Computed values

monoclinic IrC2O2Cl3 [C2/m] / r2SCAN+D4 / mass density 3.78 g/cc / decomposition energy ΔE_d (compound minus competing phases) 85 meV atom⁻¹
MnMo2O6 [Pnnm] / r2SCAN+U / mass density 5.53 g/cc / decomposition energy ΔE_d (compound minus competing phases) 36 meV atom⁻¹
trigonal CsNa2Au3Bi2 [P-3m1] / r2SCAN+rVV10 / mass density 8.00 g/cc / decomposition energy ΔE_d (compound minus competing phases) 117 meV atom⁻¹ / cohesive energy of the solid 2.71 eV/atom
cubic Y2MnS4 [Fd-3m] / r²SCAN / mass density 3.52 g/cc / decomposition energy ΔE_d (compound minus competing phases) 21 meV atom⁻¹ / cohesive energy of the solid 5.35 eV/atom [experiment: Y2MnS4 (orthorhombic, Cmcm): density = 3.94 g/cm³]
orthorhombic GaTaO4 [Pnc2] / r²SCAN / mass density 8.19 g/cc / decomposition energy ΔE_d (compound minus competing phases) 27 meV atom⁻¹ / cohesive energy of the solid 6.35 eV/atom
trigonal MoSbSe2 [P3m1] / r2SCAN+rVV10 / mass density 5.36 g/cc / decomposition energy ΔE_d (compound minus competing phases) 108 meV atom⁻¹ / cohesive energy of the solid 4.01 eV/atom
orthorhombic Sr2Lu2S5 [Amm2] / r2SCAN+rVV10 / mass density 5.15 g/cc / decomposition energy ΔE_d (compound minus competing phases) 74 meV atom⁻¹ / cohesive energy of the solid 5.54 eV/atom
orthorhombic Ba2MgCdGe2 [Pmc21] / GGA-PBE / mass density 5.35 g/cc / decomposition energy ΔE_d (compound minus competing phases) 26 meV atom⁻¹ / cohesive energy of the solid 2.74 eV/atom / D(E_F) 0.05 per eV per atom